According to optB88-vdW//rev-vdW-DF2, the reaction SiH3N(CH3)2* → SiH2N(CH3)2* + H* on Si-terminated C54-TiSi2(111) precovered with 3.9 (Cp) per nm² (surface cell area 1.82 nm²) (remark: the same calculation in rev-vdW-DF2 missed its lab check on clean surfaces' barriers; the layer has a lower arrangement that the search missed; getting through the layer probably has a higher barrier; it binds differently on the clean surface; the clean surface's cell may differ in width) has an energy of the transition state less that on the clean surface, both relative to the gas of 1.13 eV.
At the r²SCAN + Landauer transport level, interstitial O at the asymmetric 35.4° grain boundary (1 -4 1)/(-11 -4 5) (Σ27) in fcc Ir (site ranked 88 of 123 from the most stable by a learned potential, 1.06 solute atoms per nm²) (remark: this method missed its lab check on pure metals' clean boundaries) shows a specific resistance added to the clean boundary's of 0.042 fΩ m², a specific resistance of 0.664 fΩ m², a mean electron reflection probability (incident from the (1 -4 1) grain) of 57.9 %, a mean electron reflection probability (incident from the (-11 -4 5) grain) of 57.0 % and a Landauer conductance per area of 0.8658 ×10¹⁵ S/m².
At the ωB97M-V//ωB97X-D3(BJ) level, the gas-phase dissociative electron attachment e⁻ + W(CO)4(thf) → W(CO)4⁻ + THF (thf: tetrahydrofuran) (remark: not checked against measurements) shows a thermochemical threshold energy at 0 K of -0.30 eV.
At the ωB97X-D3(BJ) level, the gas-phase protolysis Pt(MeCp)(CH3)3 + CH3SH → Pt(CH3S)(CH3)3 + MeCpH (MeCpH: 1-methylcyclopentadiene) shows an activation entropy at 298 K and 1 bar (from separated reactants, singlet path) of -182.6 J/(mol K) and a zero-point contribution to the activation enthalpy (from separated reactants, singlet path) of -2.2 kJ/mol.
According to ωB97M-V/C-PCM//B3LYP-D4, the Si–C cleavage reaction of Si(OH)2F-CH2SiH3 (a cluster modeling SiC or SiCO) with H3PO4 in water (extra explicit waters: 3, etchant: 1 M, mechanism: associative) (remark: this method missed its lab check; the change with temperature is unreliable) has a log10 of the Eyring rate per bond in s⁻¹ (80 °C, 1 mol/L of etchant) of -12.7 and a log10 of the Eyring rate per bond in s⁻¹ (160 °C, 1 mol/L of etchant) of -10.1.
According to HSE06 hybrid DFT, C on O's site next to S on O's site in monoclinic HfO2 (P21/c) (in its lowest form at each charge) (remark: not checked against measurements) has a relaxation volume (charge +1, Fermi level at the valence band top) of 6.5 Å³ and a relaxation volume (charge +1, Fermi level at the conduction band bottom) of 6.6 Å³.
At the HSE06 on r²SCAN geometries level, an In atom (neighbours O at 2.07, 2.09, 2.14 and 2.24 Å; H at 1.80 Å; nearest metal Zn at 2.92 Å; 1.8 Å from the defect) at interstitial H (charge -1; as H on metal; nearest metals In at 1.8 Å, In at 1.9 Å, Zn at 2.8 Å, Ga at 2.9 Å and Zn at 3.2 Å) in amorphous phase of In-Ga-Zn-O with 5:1:3 cation stoichiometry (remark: such values missed their lab check, which had only other elements; a learned potential made the glass; usually not the lowest form at this charge) shows a quadrupole coupling C_Q of ¹¹⁵In of -193 MHz and a field-gradient asymmetry η of 0.14.
According to DFT (PBEsol), C migration by the vacancy mechanism in alpha-quartz GeO2 (P3121) (path: the lowest for long-range travel, on O's site, paired with a vacancy of O, charge 0) (remark: a rival form or path lies close; not checked against measurements) has a migration volume (positive if pressure raises the barrier) of 9.7 Å³.
At the r²SCAN+rVV10 level, the etch step (*Si)2(*SiH)Si(NH2) + HBr(g) → (*Si)2(*SiH)SiBr + NH3(g) (HBr replacing NH2) on Si(100)-(2×1), with one NH2 and one H on each dimer, and every NH2 on the same side of the row (1.18 nm² cell) (remark: not checked against measurements) shows a reaction energy (from the separated reactants to the separated products) of -0.78 eV, a reaction energy (from the separated reactants to the adsorbed products, before desorption) of -1.02 eV and a desorption energy of the gaseous product of 0.24 eV.
According to PBEsol on r²SCAN geometries, Cr migration by the vacancy mechanism in RuTi (Pm-3m) (on Ru's site, paired with a vacancy of Ru) (remark: the same calculation in r2SCAN missed its lab check; an upper bound) has an activation energy of diffusion at a fixed vacancy concentration of 4.24 eV.
According to transition-state theory on rev-vdW-DF2//r²SCAN+rVV10, the etch step (*NH)2(*O)Si(OH) + HCl(g) → (*NH)2(*O)SiCl + H2O(g) (HCl replacing OH) on Si2N2O (amorphous, surface groups per nm²: 1.7 NH2, 3.4 OH, 3.4 NH) (Si site with initial bond lengths Si-O 1.62, 1.66 Å and Si-N 1.70, 1.73 Å, breaking the 1.62 Å bond, 1.18 nm² cell) (remark: r2SCAN+rVV10 missed its lab check on barriers; a proton is already shared or passed in the adsorbed state; its edge-sharing tetrahedra may be unusually reactive; one patch of a glass that a learned potential made; one site of one small amorphous model; the surface is metastable, as it has a lower form) has a log10 of the rate constant of crossing the barrier in s⁻¹ (from the adsorbed state, 25 °C) of -14.2, a log10 of the rate constant of crossing the barrier in s⁻¹ (from the adsorbed state, 250 °C) of -2.5 and a log10 of the rate constant of crossing the barrier in s⁻¹ (from the adsorbed state, 600 °C) of 3.8.
At the DD-RSH-CAM level, Ir substituting for Al in cubic ordered In0.25Al0.75P (P-43m) (chemically ordered alloy) shows a distance from the Ir atom to its nearest neighbour, P (charge -1) of 2.31 Å, a displacement of the Ir atom from the lattice site (charge -1) of 0.15 Å, a distance from the Ir atom to its nearest neighbour, P (charge -2) of 2.32 Å and a displacement of the Ir atom from the lattice site (charge -2) of 0.11 Å.
At the RPBE//r²SCAN+rVV10 level, the ligand transfer F* + AlH(CH3)2 → H* + AlF(CH3)2, which hands H to a top In atom (originally bonded to 3 O and 3 F) on fluorinated (111) facet of bixbyite In2O3 carrying 3.4 F per square nanometre (1.78 nm² surface cell) (remark: r2SCAN+rVV10 missed its lab check on barriers; a higher saddle may lie on the way; a lower path may exist; the barrier may be largely the molecule's release from another site) shows a transition-state energy (relative to the separated reactants) of -0.38 eV and a reverse barrier (from the adsorbed products) of 0.42 eV.
According to r²SCAN on HSE06 geometries, vanadium substituting for Si complexed with F substituting for C in 4H-silicon carbide (4H polytype, charge -1, spin 3/2, on the hexagonal site of Si and the quasi-cubic site of C, about Cs symmetry, nucleus: F with 1 Si at 1.62 Å and 1 V at 1.97 Å, part of the defect, 1.97 Å from the atom with the most spin) has a net spin on the atom (in its Voronoi cell) of 0.073 electrons.
At the harmonic transition-state theory on RPBE//rev-vdW-DF2 level, cyclo[C(O)CCH2CH2CHCCH2CH2]_ads → cyclo[C(O)CCHCH2CHCCH2CH2]_ads + H_ads at the platinum (111) surface shows a log10 of the forward rate constant in s⁻¹ (200 °C) of 8.0, a log10 of the forward rate constant in s⁻¹ (300 °C) of 8.9, a log10 of the forward rate constant in s⁻¹ (400 °C) of 9.5 and a log10 of the backward rate constant in s⁻¹ (300 °C, per site at unit coverages) of 4.5.
According to r²SCAN+rVV10, a free-standing (001) film of 6 cation layers cut from polar orthorhombic (Pca21) HfO2 (polar axis c, 1×2 cell, with 2 × (OH⁻ added on the positive face and H⁺ added on the negative face), doped with 2 Sm for Hf and 1 O vacancy per 52 Å² cell, dopants in the middle layers) (remark: not checked against measurements; the doped film is only metastable) has a mean change on doping in the bond vectors of cation layer 1 (counted from the polarization's positive face) of 0.03 Å, a mean change on doping in the bond vectors of cation layer 2 (counted from the polarization's positive face) of 0.05 Å, a mean change on doping in the bond vectors of cation layer 3 (counted from the polarization's positive face) of 0.18 Å, a mean change on doping in the bond vectors of cation layer 4 (counted from the polarization's positive face) of 0.39 Å, a mean change on doping in the bond vectors of cation layer 5 (counted from the polarization's positive face) of 0.52 Å and a mean change on doping in the bond vectors of cation layer 6 (counted from the polarization's positive face) of 0.49 Å.
According to DFT-LDA, N-doped monoclinic Hf0.5Zr0.5O2 (P21/c) with N on 3.12% of anion sites and charge-compensating vacancies on 1.56% of O sites (in-plane lattice fixed to the polar phase's (111) plane at 0% biaxial strain, most stable orientation of this phase, one Hf16Zr16O61N2 special quasirandom structure) (remark: not checked against measurements; the monoclinic phase is strongly distorted) has a shortest edge of the pseudocubic cell of 5.037 Å, a middle edge of the pseudocubic cell of 5.136 Å and a longest edge of the pseudocubic cell of 5.329 Å.
According to collision-limit rate theory on ωB97M-V//ωB97X-D3(BJ), the gas-phase ligand exchange Mo((CH3)3CN)2Cl2 + BH3 → MoH((CH3)3CN)2Cl + BH2Cl (remark: not checked against measurements; no saddle was found, and the real rate may be far lower; the pair may be trapped as a complex) has a log10 of an upper bound on the reaction probability per collision (100 °C, high-pressure limit) of -1.7, a log10 of an upper bound on the reaction probability per collision (200 °C, high-pressure limit) of -1.2, a log10 of an upper bound on the reaction probability per collision (300 °C, high-pressure limit) of -0.8 and a log10 of an upper bound on the reaction probability per collision (400 °C, high-pressure limit) of -0.6.
At the ωB97X-D3(BJ) level, the gas-phase InHCl2 + SiH4 ligand-exchange product complex before dissociation into InH2Cl and SiH3Cl (spin multiplicity 1) shows a Si-Cl distance (bond that the reaction forms) of 2.10 Å and a Si-Cl Mayer bond order (bond that the reaction forms) of 0.96.
According to optB86b-vdW, a bilayer of GaSe-type Ga2SeTe (Te-Ga-Ga-Se from the bottom) on ZrSe2 midway between AbC AccA and AbC BaaB stacking (sites labeled bottom to top, uppercase for anions and lowercase for cations, strained to the same lattice parameter) (remark: not checked against measurements; rough, as the gap is nearly or fully closed; sensitive to the choice of valence shells) has an energy relative to AbC AccA stacking of 26.78 meV per unit cell and an interlayer spacing between the facing atomic planes of 3.349 Å.
According to r²SCAN-D4//ωB97X-D3(BJ), the reactant complex of the gas-phase abstraction Rh(EtCp)(chd) + Br → Rh(cyclo[CH2CHCHCHCHCH])(EtCp) + HBr (doublet; chd: 1,3-cyclohexadiene) (remark: not checked against measurements) has an enthalpy at 298 K relative to the separated reactants of -145.9 kJ/mol.
At the r2SCAN meta-GGA level, O interstitial near the amorphous HfO2/amorphous SiO2 interface (host a-SiO2, depth from interface 1: 4.0 Å, bonded neighbors: 2 O at q = +2, 3 Hf at q = -2, Fermi level: VBM of a-HfO2, reservoir: O2 molecules) (remark: one site in one model; the defect moves or rebonds away from this site; not converged with the cell's size; its depth differs with its charge; not checked against measurements) shows a formation energy (charge -2) of 2.74 eV.
At the ωB97M-V//r²SCAN+rVV10 level, the reaction O-H* + Ta(NMe2)5 → O-Ta(NMe2)4* + HNMe2 (first ligand exchange) on hydroxylated β-Ga2O3(010), with 5.8 terminal OH and 5.8 bridging OH per nm² (1.37 nm² cell) (remark: not checked against measurements) shows an adsorption energy before reaction (negative if bound) of -1.19 eV and a reaction energy (from the separated reactants to the separated products, at the best site found) of -1.62 eV.
According to r2SCAN meta-GGA, N on P's site next to a vacancy of P in zinc-blende InP (F-43m) (charge -1) has a Bader charge of P (one atom 3.5 Å from the defect's centre) of -0.83 e, a Bader charge of P (one atom 3.6 Å from the defect's centre) of -0.84 e, a Bader charge of In (one atom 4.1 Å from the defect's centre, the lower in value of 2 sorts there) of 0.58 e, a Bader charge of In (one atom 4.1 Å from the defect's centre, the higher in value of 2 sorts there) of 0.97 e, a Bader charge of In (one atom 4.5 Å from the defect's centre) of 0.81 e and a Bader charge of P (one atom 4.6 Å from the defect's centre) of -0.84 e.